{"compound": "β-Si3N4(0001) surface with 6.0 NH2 and 6.0 NH groups per nm²", "system": "surface N atom (bonded to H and Si, and to Si of the adsorbate; 0.1 Å below the adsorbate-free surface's top heavy atom) beside the adsorbed product of the step N-H* + N-SiH(NMe2)2* → (N)2SiH(NMe2)* + HNMe2 (earlier: SiH(NMe2)3 binds at N-H and loses NMe2 as HNMe2), coverage 0.67 × 10¹⁴ cm⁻²", "method": "r2SCAN on r2SCAN+rVV10 geometries", "remark": "the product may have lower forms", "Bader charge of N (ground state) [e]": -1.99, "Bader charge of N (with the core hole, counting its charge) [e]": -1.58}
{"compound": "α-cristobalite SiO2(101) with 4.9 single silanols per nm²", "system": "N atom (in C9H22N3, which has no bond to the surface; bonded to H and 2 C) of reacted N,N'-diisopropyl-N'',N''-dimethylguanidine (turned into C9H22N3 (with H from the slab, with no bond to the surface)), coverage 0.61 per nm²", "method": "r2SCAN on r2SCAN+rVV10 geometries", "remark": "other products may be lower", "Bader charge of N (ground state) [e]": -1.29, "Bader charge of N (with the core hole, counting its charge) [e]": -1.22, "adsorbate's gain of Bader electrons with the core hole (which overstates the charge transfer)": 0.07}